Computed values

Task: estimate the r2SCAN result for SrLaC4 (I4_1/amd, No. 141).
Answer: minimum plasma energy over polarizations 2.96 eV, Ep,mid/Ep,max of the three principal plasma energies 1, total solar absorptance of a smooth, flat surface 49 %, daylight transmittance at a film thickness of 10 nm 94 %, negative of the ratio of the real to the imaginary part of the permittivity at 633 nm 1.13 and optical reflectivity at a wavelength of 633 nm 32 %